Task: estimate the r²SCAN+rVV10 result for Y3SmLi4Te8 (R-3m).
Answer: electron effective mass in the ab plane 0.39 m_e and electron effective mass me* along the c direction 0.51 m_e

Q: What does r²SCAN give for Sn2Al3NiCa3 (P-62m)?
A: The real part of the dielectric constant at a wavelength of 633 nm is -1.8 and the imaginary permittivity ε″ at 633 nm is 26.

Q: What does r²SCAN+rVV10 give for C11H11ClN2O4 (P21)?
A: The theoretical smallest direct gap is 3.96 eV.

Q: What does r²SCAN+rVV10 give for Ba6Sb3O2 (I4/mmm)?
A: The magnetic moment per atom is 0.0 μ_B/atom.

Task: estimate the r²SCAN result for Au12PtPd3 (P4/mmm).
Answer: mean net atomic charge of Pd from Bader analysis 0.08 e, mean net atomic charge of Pt from Bader analysis -0.11 e and mean net atomic charge of Au from Bader analysis -0.01 e

Q: What does r²SCAN give for YScAu4Al2 (R-3m)?
A: The absorption cross section per unit volume of a small sphere in water from 400 to 700 nm is 22 μm²/μm³ and the absorption cross section per unit volume of a small sphere in water from 700 to 1350 nm is 5.2 μm²/μm³.

Q: What does r²SCAN give for NbIrGe (Pnma) (remark: metallic, and in good metals electrons carry most of the heat)?
A: The bulk modulus divided by modulus of rigidity is 2.36, the compressional wave velocity is 5.46 km s⁻¹, the transverse sound velocity is 2.84 km s⁻¹, the mean acoustic wave velocity is 3.18 km s⁻¹, the Debye temperature (ΘD) is 379 K and the glass limit of κ_lat is 0.99 W m⁻¹ K⁻¹.

Q: What does r²SCAN give for Zn2Au8Hf (C2/m)?
A: The E_f is -0.3 eV/atom.